Computed values

Task: estimate the DFT (r2SCAN) result for Pd₂LaAs₂ [I4/mmm].
Answer: rms displacement of La along c at 298 K 0.094 Å, La RMS displacement ⊥ c at 298 K 0.086 Å, rms displacement of Pd along c at 298 K 0.144 Å, Pd RMS displacement ⊥ c at 298 K 0.134 Å, rms displacement of As along c at 298 K 0.088 Å and As RMS displacement ⊥ c at 298 K 0.115 Å